Computed values

Ni4AlGaSi2Ge4 [P1] (2 + 2 superlattice) was studied in r²SCAN, where its cell volume per atom equals 13.9 A^3/atom.
Cu$_{3}$Ru$_{3}$Ir$_{2}$ [P$\bar{6}$m2, hexagonal] (1 + 1 superlattice) was studied in PET-OMAD-S (machine-learned potential), where its cell volume per atom equals 12.9 A^3/atom.
Within PBEsol, CuPt-type PtAg is found to have a cell volume per atom of 15.6 A^3/atom.
Hf$_{3}$Zr$_{3}$PtPd [R3, rhombohedral] (1 + 1 superlattice) was studied in PBEsol, where its cell volume per atom equals 19.4 A^3/atom.